Simulation summary

Compound; Space group; Theory; Volume per atom [A^3/atom]
monoclinic magnesium carbide Mg2C3; C2/m, #12; PBEsol; 10.8